Calculated properties

According to r2SCAN, Pd2Cu3Au (space group P4/mmm) has an average interband contribution to Im(ε) in the 800–2500 nm range of 34.